Computed values

formula & symmetry & system & method & remark & result \\
\hline
zinc-blende GeSi & F-43m & Br on Ge's site & r2SCAN with HSE06 band edges & a charge may not be stable; a lower state may be missing & ε(+2/+1) − E$_{v}$ 0.15 eV; E$_{c}$ − ε(+2/+1) 0.94 eV \\
diamond cubic Si & Fd-3m & vacancy of Si next to interstitial O, in its lowest form at each charge & HSE06 & - & ε(+1/0) − E$_{v}$ 0.03 eV; ∂(ε(+1/0) − E$_{VBM}$)/∂P -70 meV/GPa; linear pressure coefficient of E$_{CBM}$ − ε(+1/0) 52 meV/GPa \\